Simulation summary

Crystal; Symmetry; Case; Functional; Remark; Result
AuNi4Sc; F-43m; -; r²SCAN; the magnetic order is undecided; "maximum local moment m_max 0.38 μ_B; magnetization 0.19 T; magnitude of the spin polarization at the Fermi level 61 %; ferromagnetic stabilization energy relative to the lowest competing magnetic order 2 meV per magnetic atom"
B4Co3Ru3Y2; P6/mmm; (0001) facet; RPBE; -; RPBE adsorption energy of H -0.85 eV
Cl6Cs2S; Fm-3m; -; G0W0 with the Bethe-Salpeter equation (from r²SCAN); estimated for the indirect exciton, with the direct one at 3.46 eV; computed E_g^opt (G0W0+BSE) 3.21 eV
Co7Mn; P-6m2; -; r²SCAN; -; "calculated density 8.74 g/cm³; decomposition energy ΔE_d (compound minus competing phases) 131 meV atom⁻¹; E_coh 4.47 eV per atom; N(E_F) 0.84 per eV per atom"
Dy2GePd; P2_1/m; -; r²SCAN; 4f moments left out; magnetization M 0.0 μB/atom
CuKSn3; I4mm; (101) facet; r²SCAN; on the second side of (101), next to Cu; "dissociative adsorption barrier of gas-phase CH4 (r2SCAN) 1.804 eV; energy barrier for CH4 dissociation from the molecularly adsorbed state (r²SCAN) 1.91 eV; r2SCAN saddle-point energy for CH4 dissociation 1.80 eV"
Co2La6Mg; Immm; (101) facet, nonmagnetic calculation; r²SCAN; -; E_surf 0.7 J/m^2
CSiTi2 MAX phase; -; -; GGA-PBEsol; -; formation energy -0.9 eV per atom
Ba2N8Si5; Pmn2_1; -; r²SCAN; -; average volume per atom 13 Å³/atom
CsMo3Te3; P6_3/m; (21-30) facet; r²SCAN+rVV10; -; vacuum work function 3.5 eV
MgZn2Te3; Cc; interstitial Li; the study of a defect (r²SCAN+rVV10, against HSE06's band edges); -; "ΔH_f of the defect at E_F = E_VBM + E_g/2 in its most favorable growth limit 0.69 eV; formation energy of the interstitial with the Fermi level at midgap, referenced to the pure element -0.55 eV"
SrCd2Cl6; Pbcn; -; r²SCAN+rVV10; -; "E_ST (hole) 0.91 eV; self-trapped hole level depth 2.53 eV; self-trapped hole (STH) migration energy 0.117 eV"
CuSe2; Pnnm; -; r²SCAN; -; incompressibility 73 GPa
ordered Mg0.4Hg0.4Cd0.2Se; I-4m2; neutral cadmium vacancy; r²SCAN+rVV10; -; total magnetic moment change ΔM upon vacancy formation 1.17 μ_B
Ca7PbZr8(BO3)16; R-3; -; PBE0; -; average volume per atom 12 Å³/atom
ordered MgSn0.5Ge0.5P2; I-4; (102) facet; r²SCAN; -; E_surf 0.8 J/m^2
C2GaHf3; P6_3/mmc; dilute-limit V incorporation; r²SCAN; -; "V solution energy E_sol -0.10 eV; dissolution energy of vanadium at saturation 0.50 eV; relaxation volume of the V solute -7.5 Å3"
TiWTc2; Fm-3m; (221) surface; r²SCAN; -; E_surf 3.4 J/m^2
BiCaO6SrY; P-1; -; r²SCAN+rVV10; -; incompressibility 135 GPa
corundum-type Mg4Ta2O9; P-3c1; -; the study of doping limits (r²SCAN, against HSE06's band edges); -; n-type doping limit below the conduction band minimum 0.47 eV
CrGe; P213; (110) surface; r²SCAN; -; E_surf 1.0 J/m^2
CdCu2S3SeSi; Cm; -; TASK; -; computed offset of the lowest direct gap above the band gap from the TASK meta-GGA 0.00 eV
zavaritskite (BiFO); -; -; r²SCAN; -; "elastic shear modulus 33 GPa; elastic modulus (E) 88 GPa"
MgCl2·2H2O; C2/m; -; r²SCAN+rVV10; -; "interchain E_b 437 meV/Å; interchain E_b (no vdW correction) 361 meV/Å"
CaGaSm; P6_3/mmc; (10-12) facet; r²SCAN; -; E_surf 0.9 J/m^2
Ca2Cd3Se5; I-4m2; -; r²SCAN+rVV10; -; "crystal elongation from the Wulff construction 1; Wulff shape flatness 1.06; surface area fraction of the dominant form on the equilibrium crystal shape 64 %; ⟨γ⟩_Wulff 0.50 J/m^2; E_f of a 5 nm nanoparticle -1.080 eV per atom; Wulff crystal sphericity 0.91"
Bi7Sb24Se48Ta; Cm; -; r²SCAN+rVV10; the magnetic order is undecided; "maximum local moment m_max 0.92 μ_B; magnetization 0.00 T; magnitude of the spin polarization at the Fermi level 0.00 %; ferromagnetic stabilization energy relative to the lowest competing magnetic order -3 meV per magnetic atom"
Y2Ru3Ge5; Ibam; -; r²SCAN; -; "calculated density 8.00 g/cm³; decomposition energy ΔE_d (compound minus competing phases) -37 meV atom⁻¹; E_coh 5.33 eV per atom; N(E_F) 0.15 per eV per atom"
Ni7Si3; C2/m; interstitial N; r²SCAN; -; "binding energy (BE) of one additional N atom -1.76 eV; relaxation volume of one N interstitial 8.6 Å3; change in the cell's net magnetic moment due to a single nitrogen interstitial 0.00 μ_B"
ZrGeTe3; Pnma; -; r²SCAN; -; average volume per atom 34 Å³/atom
N6Sc5Ti; C2/m; interstitial hydrogen atom; revTPSS; -; "binding energy (BE) of one additional H atom -1.66 eV; relaxation volume of one H interstitial 3.7 Å3; change in the cell's net magnetic moment due to a single hydrogen interstitial 0.00 μ_B"
ordered Hg0.5Cd0.5Te; I-42d; (110) facet; r²SCAN; -; E_surf 0.2 J/m^2